Computed values

Crystal & Space group & System & Functional & Remark & ⁷Li principal hyperfine coupling constant of smallest magnitude [MHz] & ⁷Li A-tensor eigenvalue with the second-largest absolute value [MHz] & ⁷Li A-tensor eigenvalue with the largest absolute value [MHz] \\
\hline
quartz (SiO$_{2}$) & #154 & gallium-lithium pair (Ga$_\text{Si}$–Li$_\text{i}$), charge +1, spin 1/2, about C1 symmetry, nucleus: Li with 4 O at 1.93 to 2.00 Å, 1 Si at 2.59 Å and 1 Ga at 2.63 Å, part of the defect, 3.97 Å from the atom with the most spin & HSE06 hybrid DFT & HSE06, which gave the structure, may spread the hole too far & -0.53 & 0.58 & -0.72 \\